[DFT-PBEsol] ordered BePbAs1.5P0.5 (R3m): calculated density = 6.343 g cm⁻³, mean NN distance = 2.379 Å, a = 3.957 Å, lattice parameter c = 39.85 Å, average distance between each As atom and its closest neighbour = 2.296 Å, average distance between each P atom and its closest neighbour = 2.305 Å
[DFT-PBE] MgCdZn4S4Se2 (C222): calculated density = 4.171 g cm⁻³, mean NN distance = 2.419 Å, a = 5.652 Å, unit cell dimension b = 17.07 Å, lattice parameter c = 5.648 Å, mean nearest-neighbour (NN) distance of magnesium for a coordination number of 4 = 2.459 Å
[DFT-PBE] SnPbC2Si12 (R3m): calculated density = 3.700 g cm⁻³, mean NN distance = 2.181 Å, a = 7.539 Å, lattice parameter c = 18.79 Å, mean nearest-neighbour (NN) distance of tin for a coordination number of 4 = 2.465 Å, mean nearest-neighbour (NN) distance of lead for a coordination number of 4 = 2.527 Å
[DFT-PBEsol] sulvanite (Cu3VS4): calculated density = 4.077 g cm⁻³, mean NN distance = 2.228 Å, a = 5.321 Å, mean nearest-neighbour (NN) distance of sulfur for a coordination number of 4 = 2.254 Å; vs expt.: density = 4 g/cm³ (sulvanite), a = 5.37 Å